tantalum on the hafnium site near the interface of a-HfO₂ on a-SiO₂, 0.1 Å into the amorphous HfO2 from interface 2, at a site bonded to 7 O | HSE (remark: one site in one model; this method missed its lab check) | isotropic hyperfine coupling constant A_iso of the 181Ta nucleus with the most spin density, charge state -2: -124.3 MHz